{"compound": "Pca2_1 HfO2 (011) slab in vacuum (8 cation layers)", "system": "polarization along c, per 37 Å² cell: 4 H2O on each side, 1 H⁺ removed from the positive side and added to the negative side", "method": "r2SCAN+rVV10", "remark": "not checked against measurements", "film-center polar displacement along the bulk polar direction divided by the bulk polar displacement [%]": 106, "magnitude of the in-plane cation–anion polar displacement at the film center [Å]": 0.209, "polar cation shift u_⊥ w.r.t. anions (film center, toward the + face) [Å]": 0.222}
{"compound": "Pca2_1 Hf0.5Zr0.5O2 (101) slab in vacuum (6 cation layers)", "system": "c-axis polarization, alternating hafnium and zirconium planes, uptake of 1 OH⁻ per 37 Å² on the positive face and as many H⁺ on the negative face", "method": "r2SCAN+rVV10", "remark": "not checked against measurements", "film-center polar displacement along the bulk polar direction divided by the bulk polar displacement [%]": 115, "magnitude of the in-plane cation–anion polar displacement at the film center [Å]": 0.239, "polar cation shift u_⊥ w.r.t. anions (film center, toward the + face) [Å]": 0.232}